Calculated properties

r2SCAN run on Ni2CeP2 [I4/mmm, No. 139], neutral P vacancy, calculated in a cell of 25 atoms (remark: doubtful: the average over energy may be far from the value at the Fermi level itself, and can even change the other way) finished: near-Fermi-level density of states (DOS, window half-width ≈ 0.4 eV) = 1.390 states/eV per atom
GAM run on HgGeSb2 [I-42d, No. 122], (110)-oriented surface, thickness t = 4.5 Å finished: VBM depth below vacuum = 4.66 eV
SCAN+rVV10 run on silver zinc phosphate (AgZnPO4) [I-4, No. 82], (100)-oriented surface, thickness t = 10.2 Å (remark: doubtful: it includes the strain energy of another functional's geometry) finished: surface formation energy = 0.74 J m-2
optPBE-vdW run on BiLaMgBaO5 [Imm2, No. 44] finished: V/N = 15.6 A^3/atom
r2SCAN+SOC run on ordered LaSe0.8S0.2 [I4/mmm, No. 139] finished: formation enthalpy = -2.29 eV/atom
PBEsol run on KHSe3 [P-1, No. 2], (001)-oriented surface, thickness t = 6.3 Å finished: electron affinity (EA) = 3.67 eV
SOGGA run on GaInAuCa [C2/m, No. 12], (100)-oriented surface, thickness t = 10.4 Å finished: vacuum work function = 3.13 eV
r2SCAN+rVV10 run on AgAuMn [I4mm, No. 107] finished: near-Fermi-level density of states (DOS, window half-width ≈ 0.2 eV) = 0.318 states/eV per atom, average v_F = 8.315 10⁵ m/s, spin polarization around the Fermi energy = -16.04 %, highest spin moment of any atom = 4.202 μ_B